At the PBEsol level, Li$_4$Ag$_2$ZnGe (R3m) ([0001] axis strained uniaxially by -0.75%) shows a mean transverse strain of 0.143 %.

At the r2SCAN+rVV10 level, ZrC (P6$_3$/mmc) shows a formation energy of -0.88 eV/atom. As measured, ZrC (fcc, Fm-3m) has a formation enthalpy of -184.6 kJ/mol (298 K).

According to vdW-DF-cx, SbTaBi2Cl2 (P-6m2) has a density of states within about 0.2 eV of the Fermi level of 0.449 states/eV per atom.

According to MEAM (force field), FeCoNi$_2$ (Pmm2) ((100) in-plane biaxial strain of -1.2%) has a volume of 11.1 Å³/atom.

According to HSE06@PBE, gamma-Si$_3$N$_4$ (Fd$\bar{3}$m) has a calculated smallest direct gap of 4.691 eV. Experimentally, it has a band gap of 5.05 eV (γ, spinel).

According to rev-vdW-DF2, InGa$_3$Te$_4$ (P3m1) ((0001) in-plane biaxial strain of +2%) has a density of states within about 0.2 eV of the Fermi level of 0.029 states/eV per atom.

At the PBEsol level, CuAu-type InGaP$_2$ shows a hole mass (harmonic mean over directions) of 0.160 m_e.

According to PBE+D3(BJ), zinc-blende CdS has a Poisson's ratio (Hill average) of 0.378, a longitudinal speed of sound in a polycrystal of 4.114 km/s, a transverse speed of sound in a polycrystal of 1.821 km/s and an elastic Debye temperature of 208.4 K. In experiments on CdS (P63mc), the transverse speed of sound is 1.76 km/s. In experiments on CdS (hexagonal, P63mc), the Poisson's ratio is 0.38 (polycrystal, 293 K). In experiments on CdS (hexagonal, point group 6mm, P63mc), the longitudinal speed of sound is 4500 m/s (single crystal, extensional mode). In experiments on CdS (wurtzite, P63mc), the Debye temperature is 220 K.